First-principles data

Compound, Space group, Case, Theory, Remark, Calculated width of the largest electronic gap close to EF [eV], Calculated HOMO-LUMO gap [eV]
W5S6Se4, Cm, "neutral Se-on-S antisite (site 4 of 6), 30-atom cell", GFN1-xTB (tight binding), -, 1.487, 1.487
Cd5HgS5Se, P3m1, "neutral Cd vacancy (site 1 of 5), 36-atom cell", r²SCAN, "doubtful: the moment doesn't fit the electron count, so bands are partly filled on this k-mesh", 1.000, 0.000